First-principles data

We ran LAK on r2SCAN geometries on an O atom (neighbours Zn at 1.87 Å (which has 4 O), Zn at 1.90 Å (3 O), In at 2.04 Å (6 O); 3.32 Å from the defect) at an O vacancy (charge +1; the missing O was bonded to 2 In and 2 Zn; nearest metals Zn at 1.9 Å, In at 2.1 Å, In at 2.4 Å, Ga at 3.0 Å and Zn at 3.4 Å) in amorphous InGaZnO4 (remark: a learned potential made the glass; it may ionize in a larger cell; this form is never the stable one in HSE06) and found that its atomic s spin population ρs in the PAW sphere is 0.006 electrons and its spin-up minus spin-down p occupancy of the atom's PAW sphere is 0.042 electrons.
When an H atom (neighbours Ga at 1.61 Å (which has 3 O), Zn at 1.85 Å (4 O); nearest O at 2.41 and 2.73 Å) at an O vacancy holding one H (charge 0; as H on metal; the missing O was bonded to 2 Ga and 1 Zn; nearest metals Ga at 1.6 Å, Ga at 1.8 Å, Zn at 2.2 Å, Ga at 2.9 Å and Ga at 3.1 Å) in amorphous Ga-Zn oxide (Ga:Zn = 5:1) is calculated with HSE06 on r2SCAN geometries (remark: a learned potential made the glass; it may ionize in a larger cell; this form is never the stable one in HSE06), the atomic s spin population ρs in the PAW sphere is 0.051 electrons.
When an O atom (neighbours Ga at 1.87 Å (which has 4 O), Ga at 1.92 Å (5 O), Ga at 2.00 Å (6 O); 2.67 Å from the defect) at an O vacancy (charge +1; the missing O was bonded to 3 Ga; nearest metals Ga at 1.7 Å, Ga at 1.8 Å, Ga at 2.1 Å, Ga at 3.1 Å and Ga at 3.1 Å) in glassy Ga2O3 is calculated with HSE06 on r2SCAN geometries (remark: a learned potential made the glass; this form is never the stable one in HSE06), the atomic s spin population ρs in the PAW sphere is 0.008 electrons and the spin-up minus spin-down p occupancy of the atom's PAW sphere is 0.044 electrons.
When a Ga atom (neighbours O at 1.81, 1.83 and 1.90 Å; nearest metal Ga at 3.06 Å; 2.05 Å from the defect) with the most spin in its sphere at an O vacancy holding one H (charge 0; as H on metal; the missing O was bonded to 3 Ga; nearest metals Ga at 1.6 Å, Ga at 2.1 Å, Ga at 2.1 Å, Zn at 3.4 Å and Ga at 3.5 Å) in amorphous Ga-Zn mixed oxide with a molar Ga-to-Zn ratio of 2:1 is calculated with LAK on r2SCAN geometries (remark: a learned potential made the glass; this form is never the stable one in HSE06), the atomic s spin population ρs in the PAW sphere is 0.056 electrons, the spin-up minus spin-down p occupancy of the atom's PAW sphere is 0.074 electrons and the nd↑ − nd↓ in the atom's PAW sphere is 0.011 electrons.
When an In atom (neighbours O at 2.04, 2.09, 2.11, 2.28 and 2.45 Å; nearest metal Ga at 2.90 Å; 3.59 Å from the defect) at an O vacancy (charge +1; the missing O was bonded to 1 In, 1 Ga and 1 Zn; nearest metals Ga at 2.1 Å, In at 2.1 Å, Zn at 2.5 Å, Zn at 3.2 Å and Ga at 3.4 Å) in amorphous indium gallium zinc oxide with an atomic ratio of In:Ga:Zn = 1:3:6 is calculated with HSE06 on r2SCAN geometries (remark: a learned potential made the glass; this form is never the stable one in HSE06), the atomic s spin population ρs in the PAW sphere is 0.002 electrons, the spin-up minus spin-down p occupancy of the atom's PAW sphere is 0.000 electrons and the nd↑ − nd↓ in the atom's PAW sphere is 0.000 electrons.
When an O atom (neighbours Ga at 1.83 Å (which has 4 O), Zn at 1.88 Å (3 O), Zn at 2.02 Å (4 O); 2.81 Å from the defect) at an O vacancy (charge +1; the missing O was bonded to 2 Ga and 1 Zn; nearest metals Zn at 1.5 Å, Ga at 1.8 Å, Ga at 3.0 Å, Ga at 3.1 Å and Ga at 3.3 Å) in amorphous Ga-Zn mixed oxide with a molar Ga-to-Zn ratio of 1:1 is calculated with LAK on r2SCAN geometries (remark: a learned potential made the glass; this form is never the stable one in HSE06), the atomic s spin population ρs in the PAW sphere is 0.010 electrons and the spin-up minus spin-down p occupancy of the atom's PAW sphere is 0.094 electrons.
When an O atom (neighbours Ga at 1.81 Å (which has 3 O), In at 2.09 Å (6 O), In at 2.20 Å (6 O); 3.06 Å from the defect) at an O vacancy (charge +1; the missing O was bonded to 1 In and 2 Ga; nearest metals Ga at 1.6 Å, Ga at 1.7 Å, In at 2.6 Å, Ga at 3.3 Å and In at 3.7 Å) in amorphous In-Ga mixed oxide with a molar In-to-Ga ratio of 1:5 is calculated with HSE06 on r2SCAN geometries (remark: a learned potential made the glass; this form is never the stable one in HSE06), the atomic s spin population ρs in the PAW sphere is 0.003 electrons and the spin-up minus spin-down p occupancy of the atom's PAW sphere is 0.043 electrons.
We ran r²SCAN on a Ga atom (neighbours O at 1.80, 1.81, 1.84 and 1.93 Å; nearest metal Zn at 3.07 Å; 4.36 Å from the defect) at an O vacancy (charge +1; the missing O was bonded to 2 Ga and 1 Zn; nearest metals Ga at 1.7 Å, Ga at 2.2 Å, Ga at 3.1 Å, Zn at 3.3 Å and Zn at 3.4 Å) in amorphous In-Ga-Zn oxide (In:Ga:Zn = 1:1:2) (remark: a learned potential made the glass; this form is never the stable one in HSE06) and found that its atomic s spin population ρs in the PAW sphere is 0.005 electrons, its spin-up minus spin-down p occupancy of the atom's PAW sphere is 0.005 electrons and its nd↑ − nd↓ in the atom's PAW sphere is 0.002 electrons.